Q: What does rev-vdW-DF2 give for NiCp2 adsorbed on Ni/Si-terminated NiSi(111) precovered with 2.6 H per nm² (lateral cell area: 1.54 nm²)?
A: The shortest bond from adsorbate C to surface Si is 1.96 Å, the longest Ni-C bond length within the adsorbate is 2.15 Å and the longest C-C bond length within the adsorbate is 1.56 Å.

Q: What does rev-vdW-DF2 give for cyclo[CH2CH2CH2CH2CH] adsorbed on Si-terminated CoSi2(111)?
A: The shortest bond from adsorbate C to surface Si is 1.93 Å and the longest C-C bond length within the adsorbate is 1.56 Å.

Task: estimate the rev-vdW-DF2 result for CCHCHCHC/C54-TiSi2(131) (Si/Ti-terminated, axis convention a < b < c).
Answer: shortest bond from adsorbate C to surface Si 1.85 Å, shortest bond from adsorbate C to surface Ti 2.31 Å, longest C-C bond length within the adsorbate 1.45 Å and longest C-H bond length within the adsorbate 1.10 Å